Q: What does r2SCAN+rVV10 on rev-vdW-DF2 geometries give for an ordered monolayer of the aminosilane C16H37NSi (O-H* + R-SiMe2(NMe2) → O-SiMe2R* + HNMe2, R = dodecyl) on hydroxylated rutile SnO2(110), with 4.7 terminal OH and 4.7 bridging OH per nm² (packing density 3.11 molecules/nm², 2 per supercell) (remark: this kind of calculation missed its lab check; sensitive to the slab's thickness; such changes were mostly too negative)?
A: The change in work function after coating, taken as the vacuum-level step with band bending neglected is -0.33 eV.

Task: estimate the BEEF-vdW on rev-vdW-DF2 geometries result for an ordered monolayer of the amine C12H27N (R-NH2 → RNH2*, R = dodecyl) on clean rutile TiO2(110) (packing density 3.49 molecules/nm², 2 per supercell) (remark: this kind of calculation missed its lab check; sensitive to the slab's thickness; such changes were mostly too negative).
Answer: change in work function after coating, taken as the vacuum-level step with band bending neglected -2.12 eV

Q: What does rev-vdW-DF2 give for an ordered monolayer of the carboxylic acid C13H23F3O2 (R-COOH → RCOO* + ½ H2, R = 12,12,12-trifluorododecyl) on adsorbate-free Au(111) surface (packing density 4.58 molecules/nm², 1 per supercell) (remark: this kind of calculation missed its lab check; such changes were mostly too negative; without the herringbone reconstruction)?
A: The work function change upon coating is 0.61 eV.

Task: estimate the r2SCAN+rVV10 on rev-vdW-DF2 geometries result for an ordered monolayer of the carboxylic acid C5H10O2 (R-COOH → RCOO* + ½ H2, R = butyl) on bare (110)-oriented NiAl surface (packing density 4.33 molecules/nm², 1 per supercell) (remark: this kind of calculation missed its lab check; such changes were mostly too negative).
Answer: work function change upon coating -2.01 eV

Task: estimate the rev-vdW-DF2 result for an ordered monolayer of the sulfonic acid C8H18O3S (R-SO3H → RSO3* + H*, R = octyl, H* on a surface anion) on bare tetragonal SrTiO3(001), SrO-ended (packing density 4.95 molecules/nm², 3 per supercell) (remark: this kind of calculation missed its lab check; such changes were mostly too negative).
Answer: change in work function after coating, taken as the vacuum-level step with band bending neglected 1.95 eV

Task: estimate the optB88-vdW on rev-vdW-DF2 geometries result for an ordered monolayer of the carboxylic acid C3H6O2 (R-COOH → RCOO* + ½ H2, R = ethyl) on adsorbate-free Ni(111) surface (packing density 4.81 molecules/nm², 1 per supercell) (remark: this kind of calculation missed its lab check; such changes were mostly too negative; noisy by about 0.05 eV).
Answer: work function change upon coating -1.49 eV

Task: estimate the r2SCAN+rVV10 on rev-vdW-DF2 geometries result for an ordered monolayer of the carboxylic acid C11H5F17O2 (R-COOH → RCOO* + H*, R = 1H,1H,2H,2H-perfluorodecyl, H* on a surface anion) on bare (100)-oriented MgO surface (packing density 3.25 molecules/nm², 2 per supercell) (remark: this kind of calculation missed its lab check; such changes were mostly too negative).
Answer: change in work function after coating, taken as the vacuum-level step with band bending neglected 2.49 eV

Q: What does rev-vdW-DF2 give for an ordered monolayer of the thiol C12H26S (R-SH → RS* + ½ H2, R = dodecyl) on bare WC(0001), ending in W (packing density 4.55 molecules/nm², 1 per supercell) (remark: this kind of calculation missed its lab check; such changes were mostly too negative)?
A: The work function change upon coating is -2.27 eV.

Task: estimate the optB88-vdW on rev-vdW-DF2 geometries result for an ordered monolayer of the phosphonic acid C6H7O3P (R-PO(OH)2 → RPO3* + H2, R = phenyl) on adsorbate-free Ir(111) surface (packing density 5.24 molecules/nm², 2 per supercell) (remark: this kind of calculation missed its lab check; such changes were mostly too negative; noisy by about 0.05 eV).
Answer: work function change upon coating -2.13 eV

Task: estimate the optB88-vdW on rev-vdW-DF2 geometries result for an ordered monolayer of the carboxylic acid C11H5F17O2 (R-COOH → RCOO* + ½ H2, R = 1H,1H,2H,2H-perfluorodecyl) on bare W(110) (2.83 molecules per nm², 1 per cell) (remark: this kind of calculation missed its lab check; such changes were mostly too negative; noisy by about 0.05 eV; a carboxylate has bent over, and binds through its carbon too).
Answer: work function change upon coating 0.59 eV

Task: estimate the BEEF-vdW on rev-vdW-DF2 geometries result for an ordered monolayer of the thiol C11H22S (R-SH → RS* + H*, R = undec-10-enyl, H* on a surface anion) on bare (10-10)-oriented AlN surface (packing density 2.59 molecules/nm², 2 per supercell) (remark: this kind of calculation missed its lab check; such changes were mostly too negative).
Answer: change in work function after coating, taken as the vacuum-level step with band bending neglected -0.49 eV

Q: What does rev-vdW-DF2 give for an ordered monolayer of the carboxylic acid C19H38O2 (R-COOH → RCOO* + ½ H2, R = octadecyl) on adsorbate-free Ta(110) surface (packing density 3.72 molecules/nm², 2 per supercell) (remark: this kind of calculation missed its lab check; such changes were mostly too negative; a carboxylate has bent over, and binds through its carbon too)?
A: The work function change upon coating is -1.32 eV.